Computed values

A surface Co atom (bonded to 9 Co, and to Cl of the adsorbate; level with the adsorbate-free surface's top heavy atom; one of 3 alike) beside the adsorbed product of the step WCl5 → WCl4* + Cl* on clean (0001) surface of cobalt (surface coverage 1.19 nm⁻²) was studied in r2SCAN ΔSCF on r2SCAN+rVV10 geometries (remark: its lab check passed, but had no case like this; the program warned about the relaxation's electronic state; its calibration, in a metal, may not carry over; the product may have lower forms; about the mean of a spin-split line), where its core-level Co 2p3/2 binding energy (from the Fermi level, calibrated to one measured line) equals 778.25 eV.